First-principles data

## Na2CaMgBr6 (R3, #146)
HSE06 results
energy of formation: -1.86 eV/atom

## Mg3HgZn4Te8 (P3m1, #156), substitutional Cu impurity at the Zn site (site 1 of 4), 1 in 12
optPBE-vdW results
remark: doubtful: it includes the strain energy of another functional's geometry
substitution energy: 1.29 eV

## Ba2Ru7O18 (P-1, #2), substitutional Sn impurity at the Ru site (site 4 of 4), 1 in 7
r2SCAN results
remark: doubtful
substitution energy: -1.62 eV

## Au3In2Sb (Cmcm, #63)
PBEsol results
remark: without LO-TO splitting
top optical phonon: 178 cm-1

## HfTi3Ga2(110) (Pmc21, #26), 9.5 Å film
r2SCAN+SOC results
density of states within about 0.2 eV of the Fermi level: 1.077 states/eV per atom

## Co3Cu2Al8 (Cmmm, #65)
LDA results
density of states within about 0.4 eV of the Fermi level: 0.384 states/eV per atom

## ZrRhAs(110) (F-43m, #216), 6.4 Å film
r2SCAN results
mean distance to the nearest neighbour: 2.556 Å
distance between the film's outermost nuclei: 4.375 Å
shortest distance between two atoms: 2.502 Å

## Pd5Au2Zn2(010) (C2/m, #12), 4.0 Å film
HISS results
calculated band gap: 0.00 eV

## YCuSi (P63/mmc, #194), substitutional Ge impurity at the Si site, 1 in 8
PBEsol results
substitution energy: -0.05 eV

## PtSeTe (P-3m1, #164)
rev-vdW-DF2 results
density of states within about 0.4 eV of the Fermi level: 0.367 states/eV per atom

## HfCoPt2 (I4/mmm)
HSE06 results
density of states within about 0.2 eV of the Fermi level: 0.306 states/eV per atom
spin polarisation near the Fermi level: -5.48 %
largest spin moment on one atom: 2.225 μB

## PtNiZn3(110) (C2/c, #15), 8.2 Å film
LDA results
density of states within about 0.2 eV of the Fermi level: 0.371 states/eV per atom

## Zr4NiZn3 (P4/mmm, #123), substitutional Hg impurity at the Zn site (site 2 of 2), 1 in 12
HSE06 results
remark: doubtful: the cells may differ in a second way, such as a distortion that only some of them made, so their differences needn't come from the stated change
density of states within about 0.4 eV of the Fermi level: 0.573 states/eV per atom

## Pb3SnS4 (Cmmm), In substituting for Pb (site 2 of 2), 1 in 12
r2SCAN results
substitution energy: 0.55 eV

## Sr2AgCu3Sb4 (P-4m2, #115), neutral Cu-site vacancy (5-fold site), 30-atom cell, from the pure elements
TM results
remark: doubtful: it includes the strain energy of another functional's geometry
defect formation energy: 0.27 eV

## Ti3TaNb2Ru6 (P-3m1)
HSE06 results
density of states within about 0.4 eV of the Fermi level: 0.718 states/eV per atom

## GeSe2 (I-42d, #122)
GW (G₀W₀@PBEsol) results
calculated widest gap near the Fermi level: 2.431 eV
calculated gap between filled and empty levels: 2.431 eV
experiment: GeSe2 (amorphous): optical gap = 2.2 eV (optical absorption)

## TiPtS2Se2 (Pm, #6), neutral Se-on-Pt antisite, 24-atom cell
r2SCAN results
calculated widest gap near the Fermi level: 0.768 eV
calculated gap between filled and empty levels: 0.768 eV

## MgNb4O10 (P1, #1), substitutional Zr impurity at the Nb site (site 4 of 4), 1 in 8
PET-OMAD-S (machine-learned potential) results
substitution energy: -2.31 eV

## Y5Rh2Ag (Fmmm, #69), substitutional Mg impurity at the Ag site, 1 in 4
r2SCAN results
lattice constant a: 10.87 Å
lattice constant b: 10.88 Å
lattice constant c: 13.63 Å
mean distance from the doped site to its 10 nearest neighbours: 3.344 Å
change in volume per atom: 1.227 %

## Ag3PSe4 (Pmn21, #31)
PBEsol results
lattice constant a: 7.838 Å
lattice constant b: 7.266 Å
lattice constant c: 6.539 Å

## Mg3Ru2PtSn3 (P-62m, #189)
SevenNet-0 (machine-learned potential) results
remark: without LO-TO splitting
top optical phonon: 291 cm-1

## CrCo4(001) (I4/m, #87), 6.9 Å film
PBEsol results
remark: doubtful
mean distance to the nearest neighbour: 2.370 Å
distance between the film's outermost nuclei: 5.156 Å
shortest distance between two atoms: 2.363 Å

## Cu2InSn (Pmmn)
HISS+SOC results
calculated band gap: 0.00 eV

## NiAuSn2(010) (Pmmn, #59), 9.0 Å film
HSE06 results
density of states within about 0.2 eV of the Fermi level: 0.369 states/eV per atom

## Ga5AlPAs5 (Cm, #8), neutral As-site vacancy (site 4 of 5), 36-atom cell
HSE06 results
calculated widest gap near the Fermi level: 0.793 eV
calculated gap between filled and empty levels: 0.000 eV

## Y6Rh2Al5InGe4 (Amm2, #38)
r2SCAN results
density: 5.898 g/cm³
mean distance to the nearest neighbour: 2.748 Å
lattice constant a: 8.488 Å
lattice constant b: 12.06 Å
lattice constant c: 7.041 Å
mean distance from Al to its 6 nearest neighbours: 2.727 Å

## TaRh2Ni (P4/mmm, #123), neutral Rh-on-Ni antisite, 32-atom cell
optPBE-vdW results
density of states within about 0.4 eV of the Fermi level: 0.664 states/eV per atom

## Cs3K2AuAs2, (11-20) thin film, about 9 Å thick (on the ordered crystal's own axes), with Cu for the outermost Au
PBEsol results
mean distance to the nearest neighbour: 2.967 Å
height between the outermost atoms: 6.949 Å
distance from a replaced site to the nearest atom of the rest of the film: 2.332 Å

## NiSe2O5 (C2/c, #15), neutral O-site vacancy (site 1 of 3), 32-atom cell
PBEsol results
calculated widest gap near the Fermi level: 0.870 eV
calculated gap between filled and empty levels: 0.870 eV

## In3AlAs3Sb (Pm, #6), neutral Al-on-In antisite (next to 4 As), 32-atom cell
HSE06 results
calculated widest gap near the Fermi level: 0.640 eV
calculated gap between filled and empty levels: 0.640 eV

## La2Ni3AuAs4 (P-4m2)
HSE06 results
density of states within about 0.4 eV of the Fermi level: 0.320 states/eV per atom